crystal; method; remark; lowest hopping diffusion barrier [eV]; exchange diffusion barrier with a surface atom [eV]
one Mo atom adsorbed on Cu(100) containing 25 at.% Mo in the topmost layer; GGA-PBEsol; "not checked against measurements; a lower route may have been missed; the added element's arrangement is assumed"; 1.038; 0.305